{"formula": "the product complex of the gas-phase ligand exchange Nb(CH3O)5 + Zn(C2H5)2 → Nb(C2H5)(CH3O)4 + Zn(C2H5)(CH3O)", "case": "singlet", "xc": "PW6B95-D3(BJ)//ωB97X-D3(BJ)", "remark": "not checked against measurements", "enthalpy relative to the separated reactants at 298 K [kJ mol⁻¹]": -70.2}
{"formula": "prereaction complex for the ligand exchange TaH2(CH3)Cl2(g) + AlH3(g) → TaH3Cl2(g) + AlH2(CH3)(g)", "case": "singlet", "xc": "PW6B95-D3(BJ)//ωB97X-D3(BJ)", "remark": "not checked against measurements", "enthalpy relative to the separated reactants at 298 K [kJ mol⁻¹]": -153.9}
{"formula": "an intermediate of the gas-phase ligand exchange MoHCp(CO)3 + AlCl3 → MoHCl(CO)3 + AlCpCl2", "case": "singlet, with both the old and the new bonds", "xc": "ωB97M-V//ωB97X-D3(BJ)", "remark": "not checked against measurements", "enthalpy relative to the separated reactants at 298 K [kJ mol⁻¹]": 21.4}
{"formula": "reactant adduct in the vapor-phase protolysis step Ti(OH)Cl3 + H2O → Ti(OH)2Cl2 + HCl", "case": "singlet", "xc": "PBE0-D3(BJ)//ωB97X-D3(BJ)", "remark": "not checked against measurements", "enthalpy relative to the separated reactants at 298 K [kJ mol⁻¹]": -32.1}
{"formula": "reactant adduct in the vapor-phase protolysis step AlH(CH3)2 + CH3CH2OH → AlH(CH3CH2O)(CH3) + CH4", "case": "singlet", "xc": "ωB97M-V//ωB97X-D3(BJ)", "remark": "not checked against measurements", "enthalpy relative to the separated reactants at 298 K [kJ mol⁻¹]": -86.5}
{"formula": "reactant complex of the gas-phase ligand exchange Ni(acac)2 + AlH(CH3)2 → NiH(acac) + Al(acac)(CH3)2", "case": "triplet; acac: acetylacetonate", "xc": "PBE0-D3(BJ)//ωB97X-D3(BJ)", "remark": "not checked against measurements; a ground state's spin is unsure", "enthalpy relative to the separated reactants at 298 K [kJ mol⁻¹]": -113.8}
{"formula": "the product complex of the gas-phase ligand exchange BCl2CH3 + Al(CH3)3 → BCl(CH3)2 + Al(CH3)2Cl", "case": "singlet", "xc": "PW6B95-D3(BJ)//ωB97X-D3(BJ)", "remark": "not checked against measurements", "enthalpy relative to the separated reactants at 298 K [kJ mol⁻¹]": -152.0}
{"formula": "an intermediate of the gas-phase insertion HfF4 + SiF2 → Hf(SiF3)F3", "case": "singlet, with both the old and the new bonds", "xc": "r²SCAN-D4//ωB97X-D3(BJ)", "remark": "not checked against measurements", "enthalpy relative to the separated reactants at 298 K [kJ mol⁻¹]": -87.9}
{"formula": "reactant complex of the gas-phase reaction Hf(CH3O)(MeCp)2(CH3) + HOSiH2OSiH2OH → Hf(OSiH2OSiH2OH)(MeCp)2(CH3) + CH3OH", "case": "singlet; path: proton relay through the neighboring OH; second reactant: a molecular model of a pair of neighbouring silanols; surface modeled: silica", "xc": "r²SCAN-D4//ωB97X-D3(BJ)", "remark": "not checked against measurements", "enthalpy relative to the separated reactants at 298 K [kJ mol⁻¹]": -57.7}
{"formula": "prereaction complex for the ligand exchange BBr(CH2CH3)2(g) + Zn(C2H5)2(g) → B(CH2CH3)3(g) + Zn(C2H5)Br(g)", "case": "singlet", "xc": "r²SCAN-D4//ωB97X-D3(BJ)", "remark": "not checked against measurements", "enthalpy relative to the separated reactants at 298 K [kJ mol⁻¹]": -22.4}
{"formula": "Al(CH3CH)(C2H5)2···OH complex in the exit channel of the gas-phase abstraction reaction between Al(C2H5)3 and atomic oxygen", "case": "triplet", "xc": "PW6B95-D3(BJ)//ωB97X-D3(BJ)", "remark": "not checked against measurements", "enthalpy relative to the separated reactants at 298 K [kJ mol⁻¹]": -294.7}
{"formula": "prereaction complex for gas-phase formation of Mo(SiH2Cl)(C6H6)Cl(CO)2 from Mo(C6H6)(CO)2 and SiH2Cl2 by oxidative addition (OA)", "case": "singlet", "xc": "PW6B95-D3(BJ)//ωB97X-D3(BJ)", "remark": "not checked against measurements", "enthalpy relative to the separated reactants at 298 K [kJ mol⁻¹]": -164.4}
{"formula": "the reactant complex of the gas-phase ligand exchange GaH(CH3)2 + AlH3 → GaH2(CH3) + AlH2(CH3)", "case": "singlet", "xc": "PBE0-D3(BJ)//ωB97X-D3(BJ)", "remark": "not checked against measurements", "enthalpy relative to the separated reactants at 298 K [kJ mol⁻¹]": -134.1}
{"formula": "the reactant complex of the gas-phase oxidative addition Rh(EtCp)(CO) + HF → RhH(EtCp)F(CO)", "case": "singlet", "xc": "PBE0-D3(BJ)//ωB97X-D3(BJ)", "remark": "not checked against measurements", "enthalpy relative to the separated reactants at 298 K [kJ mol⁻¹]": -28.1}
{"formula": "prereaction complex for the ligand exchange AlH2F(g) + BH3(g) → AlH3(g) + BH2F(g)", "case": "singlet", "xc": "ωB97M-V//ωB97X-D3(BJ)", "remark": "not checked against measurements", "enthalpy relative to the separated reactants at 298 K [kJ mol⁻¹]": -157.0}
{"formula": "product complex for the gas-phase ligand-exchange reaction MoO2Br2 + Ga(CH3)3 → MoO2(CH3)Br + Ga(CH3)2Br", "case": "singlet", "xc": "PBE0-D3(BJ)//ωB97X-D3(BJ)", "remark": "not checked against measurements", "enthalpy relative to the separated reactants at 298 K [kJ mol⁻¹]": -96.2}
{"formula": "reactant complex of the gas-phase oxidative addition NbHCp2 + N2H4 → NbH(NH2)2Cp2", "case": "triplet", "xc": "PBE0-D3(BJ)//ωB97X-D3(BJ)", "remark": "not checked against measurements", "enthalpy relative to the separated reactants at 298 K [kJ mol⁻¹]": -19.4}
{"formula": "intermediate of the gas-phase protolysis TaI5 + HN(CH3)2 → Ta(N(CH3)2)I4 + HI", "case": "singlet, whose only reacting bonds are the old H-N and the new Ta-N", "xc": "ωB97M-V//ωB97X-D3(BJ)", "remark": "not checked against measurements", "enthalpy relative to the separated reactants at 298 K [kJ mol⁻¹]": 7.8}
{"formula": "product complex for the gas-phase ligand-exchange reaction WO2Cl2 + In(CH3)3 → WO2(CH3)Cl + In(CH3)2Cl", "case": "singlet", "xc": "ωB97M-V//ωB97X-D3(BJ)", "remark": "not checked against measurements", "enthalpy relative to the separated reactants at 298 K [kJ mol⁻¹]": -127.5}
{"formula": "an intermediate of the gas-phase ligand exchange PtCl2(CO)2 + GeH4 → PtHCl(CO)2 + GeH3Cl", "case": "singlet, whose only reacting bonds are the old Pt-Cl and the new Pt-H", "xc": "PBE0-D3(BJ)//ωB97X-D3(BJ)", "remark": "not checked against measurements", "enthalpy relative to the separated reactants at 298 K [kJ mol⁻¹]": 28.8}
{"formula": "prereaction complex for the ligand exchange GaH2F(g) + AlH3(g) → GaH3(g) + AlH2F(g)", "case": "singlet", "xc": "r²SCAN-D4//ωB97X-D3(BJ)", "remark": "not checked against measurements", "enthalpy relative to the separated reactants at 298 K [kJ mol⁻¹]": -117.0}
{"formula": "reactant complex of the gas-phase silylation Ti(N(CH3)2)4 + SiH2Cl2 → Ti(N(CH3)2)3(SiHCl2) + HN(CH3)2", "case": "singlet", "xc": "PW6B95-D3(BJ)//ωB97X-D3(BJ)", "remark": "not checked against measurements", "enthalpy relative to the separated reactants at 298 K [kJ mol⁻¹]": -32.9}
{"formula": "reactant adduct in the vapor-phase protolysis step HfI4 + H2O2 → Hf(OOH)I3 + HI", "case": "singlet", "xc": "PW6B95-D3(BJ)//ωB97X-D3(BJ)", "remark": "not checked against measurements", "enthalpy relative to the separated reactants at 298 K [kJ mol⁻¹]": -54.7}
{"formula": "prereaction complex for gas-phase formation of MoH(CH2CHCHCH2)2Cl from Mo(CH2CHCHCH2)2 and HCl by oxidative addition (OA)", "case": "triplet", "xc": "ωB97M-V//ωB97X-D3(BJ)", "remark": "not checked against measurements", "enthalpy relative to the separated reactants at 298 K [kJ mol⁻¹]": -11.3}
{"formula": "intermediate in the gas-phase exchange of ligands between Ga(C2H5)3 and In(CH3)3 to give Ga(C2H5)2(CH3) and In(C2H5)(CH3)2", "case": "singlet, with both the old and the new bonds, off the path", "xc": "ωB97M-V//ωB97X-D3(BJ)", "remark": "not checked against measurements", "enthalpy relative to the separated reactants at 298 K [kJ mol⁻¹]": -31.3}
{"formula": "the reactant complex of the gas-phase protolysis Sn(N(CH3)2)4 + HCOOH → Sn(N(CH3)2)3(HCOO) + HN(CH3)2", "case": "singlet", "xc": "PBE0-D3(BJ)//ωB97X-D3(BJ)", "remark": "not checked against measurements", "enthalpy relative to the separated reactants at 298 K [kJ mol⁻¹]": -57.0}
{"formula": "product complex of the gas-phase protolysis Ir(CH2CHCHCH2)Cp + CH3OH → Ir(CH2CHCHCH2)(CH3O) + CpH", "case": "singlet", "xc": "PBE0-D3(BJ)//ωB97X-D3(BJ)", "remark": "not checked against measurements", "enthalpy relative to the separated reactants at 298 K [kJ mol⁻¹]": 79.2}
{"formula": "the product complex of the gas-phase ligand exchange HfHF3 + SiH4 → HfH2F2 + SiH3F", "case": "singlet", "xc": "r²SCAN-D4//ωB97X-D3(BJ)", "remark": "not checked against measurements", "enthalpy relative to the separated reactants at 298 K [kJ mol⁻¹]": 73.2}
{"formula": "reactant adduct in the vapor-phase protolysis step Al(NH2)2Cl + NH3 → Al(NH2)3 + HCl", "case": "singlet", "xc": "PW6B95-D3(BJ)//ωB97X-D3(BJ)", "remark": "not checked against measurements", "enthalpy relative to the separated reactants at 298 K [kJ mol⁻¹]": -98.7}
{"formula": "product complex for the gas-phase ligand-exchange reaction WH2F4 + SiH4 → WH3F3 + SiH3F", "case": "singlet", "xc": "PW6B95-D3(BJ)//ωB97X-D3(BJ)", "remark": "not checked against measurements", "enthalpy relative to the separated reactants at 298 K [kJ mol⁻¹]": -75.2}
{"formula": "product complex of the gas-phase silylation Ni(EtCp)2 + SiH4 → Ni(EtCp)(SiH3) + EtCpH", "case": "triplet; EtCpH: 1-ethylcyclopentadiene", "xc": "PBE0-D3(BJ)//ωB97X-D3(BJ)", "remark": "not checked against measurements", "enthalpy relative to the separated reactants at 298 K [kJ mol⁻¹]": 84.7}
{"formula": "the product complex of the gas-phase ligand exchange Rh(CH3)Cl2 + Al(CH3)3 → Rh(CH3)2Cl + Al(CH3)2Cl", "case": "triplet", "xc": "r²SCAN-D4//ωB97X-D3(BJ)", "remark": "not checked against measurements", "enthalpy relative to the separated reactants at 298 K [kJ mol⁻¹]": -196.6}